{"compound": "LiTaPtHg", "space_group": "F-43m", "method": "mTASK", "hole mass (harmonic mean over directions) [m_e]": 0.340}
{"compound": "tetragonal lanthanum silver gallium sulfide (LaAg2GaS4)", "space_group": "I-4", "method": "DFT (PBEsol)", "hole mass (harmonic mean over directions) [m_e]": 1.509, "elastic constant C11 [GPa]": 64.08, "elastic constant C12 [GPa]": 54.15, "elastic constant C13 [GPa]": 58.39, "elastic constant C33 [GPa]": 84.36}
{"compound": "orthorhombic magnesium zinc selenide (MgZnSe2)", "space_group": "Pmn2_1", "method": "SCAN+rVV10", "remark": "doubtful", "hole mass (harmonic mean over directions) [m_e]": 0.669}
{"compound": "rhombohedral indium aluminum antimonide (In2Al5Sb7)", "space_group": "R3m", "method": "DFT (PBEsol)", "hole mass (harmonic mean over directions) [m_e]": 0.145}